MgGe2 in P42/mnm was studied in r2SCAN, where its density of states within about 0.2 eV of the Fermi energy equals 0.403 states/eV per atom.
Within PBEsol, NbIr2 in Cmcm is found to have a density of states within about 0.2 eV of the Fermi energy of 0.852 states/eV per atom.
In5N2Sb3 in Imm2 (-0.8% [010] uniaxial strain) was studied in r2SCAN, where its density of states within about 0.2 eV of the Fermi energy equals 0.223 states/eV per atom, its E_strain equals 0.479 meV/atom and its uniaxial tensile stress (negative in compression) equals -0.591 GPa.
Within r2SCAN, A15 Ta3Sb (remark: doubtful: the average over energy may be far from the value at the Fermi level itself, and can even change the other way) is found to have a density of states within about 0.2 eV of the Fermi energy of 0.331 states/eV per atom.
Within r2SCAN+D3(BJ), TaPtS4 in P2/m (at 1 GPa) is found to have a density of states within about 0.2 eV of the Fermi energy of 0.532 states/eV per atom.
NiAgPd2Au2 in P3m1 was studied in LDA, where its density of states within about 0.2 eV of the Fermi energy equals 1.069 states/eV per atom and its largest local spin magnetic moment μ_spin equals 0.230 μB.
ZrTi2MoZn2 in Cmmm was studied in HSE06, where its density of states within about 0.2 eV of the Fermi energy equals 0.680 states/eV per atom.
Within HSEsol, BaTiP2 in P4/nmm is found to have a density of states within about 0.2 eV of the Fermi energy of 0.064 states/eV per atom.
LaY2RhPd2In3 in Amm2 was studied in LDA, where its density of states within about 0.2 eV of the Fermi energy equals 0.695 states/eV per atom.
PdNiCuIn in Pmmm was studied in LDA, where its density of states within about 0.2 eV of the Fermi energy equals 0.294 states/eV per atom, its average vF equals 5.087 10⁵ m/s, its G_Hill equals 70.09 GPa, its Hill-averaged Young's modulus equals 186.3 GPa, its ν_VRH equals 0.329 and its longitudinal sound velocity vl (polycrystalline) equals 5.090 km/s.
CoNi5Al in I4mm (using the CoCu5Al cell parameters) was studied in PBEsol, where its density of states within about 0.2 eV of the Fermi energy equals 1.352 states/eV per atom, its spin polarization ratio near the Fermi energy equals -68.31 % and its largest local spin magnetic moment μ_spin equals 1.777 μB.
Within TM, Mg4Mo2N in I4/mmm is found to have a density of states within about 0.2 eV of the Fermi energy of 0.528 states/eV per atom.
Hf5ZrSe3 in R3 (using the Hf5ZrS3 cell parameters) was studied in LDA, where its density of states within about 0.2 eV of the Fermi energy equals 0.238 states/eV per atom.
MoAl2 in I4/mmm was studied in PBEsol, where its density of states within about 0.2 eV of the Fermi energy equals 0.922 states/eV per atom and its average vF equals 3.042 10⁵ m/s.
RuRhCo2Al4 in I4/mmm ((001) in-plane biaxial strain of -0.75%) was studied in PBEsol, where its density of states within about 0.2 eV of the Fermi energy equals 0.278 states/eV per atom, its E_strain equals 1.713 meV/atom and its average in-plane stress (σxx + σyy)/2 (tensile > 0) equals -3.041 GPa.
Hf2Nb2WC5 in R3m ((0001) in-plane biaxial strain of +0.8%) was studied in HSE06, where its density of states within about 0.2 eV of the Fermi energy equals 0.198 states/eV per atom, its E_strain equals 2.883 meV/atom and its average in-plane stress (σxx + σyy)/2 (tensile > 0) equals 5.061 GPa.